Simulation summary

When VNiAs [Pnma, #62] (+3% uniaxial deformation along [100], cell otherwise fixed) is calculated with MGGAC, the average DOS within approximately ±0.4 eV of the Fermi level is 0.583 states/eV per atom.

We ran r2SCAN on BaLa5Se8 [I-4, #82] (lattice fixed to that of BaLa5S8) and found that its average DOS within approximately ±0.4 eV of the Fermi level is 0.523 states/eV per atom, its shear modulus (VRH average) is 46.64 GPa, its E_Hill is 121.3 GPa, its elastic stiffness constant C11 is 179.1 GPa, its elastic stiffness constant C12 is 60.26 GPa and its elastic stiffness constant C13 is 60.97 GPa.

When Ba5SrLa2In8 [I4/mmm] (+1% biaxial strain in the (100) plane) is calculated with HSE03, the average DOS within approximately ±0.4 eV of the Fermi level is 0.596 states/eV per atom, the elastic strain energy is 1.629 meV/atom and the average in-plane stress (tensile positive) is 0.694 GPa.

When MgTiRh4Zn2 [P4/mmm, #123] (P4/mmm chemical order, 67% hetero-pairs) is calculated with N12, the average DOS within approximately ±0.4 eV of the Fermi level is 0.429 states/eV per atom.

We ran PBEsol on CuV3O8 [C2/m] (+0.5% biaxial strain in the (010) plane) and found that its average DOS within approximately ±0.4 eV of the Fermi level is 0.355 states/eV per atom, its maximum local spin moment is 0.166 μ_B and its average in-plane stress (tensile positive) is 0.377 GPa.

When Pb2AlGaSn2H2 [P3m1, #156] is calculated with PBEsol, the average DOS within approximately ±0.4 eV of the Fermi level is 0.221 states/eV per atom.

We ran r2SCAN on NiPtCu12 [P-1, #2] and found that its average DOS within approximately ±0.4 eV of the Fermi level is 0.402 states/eV per atom.

When Ni2GaS3 [Cm, #8] is calculated with r2SCAN, the average DOS within approximately ±0.4 eV of the Fermi level is 0.485 states/eV per atom.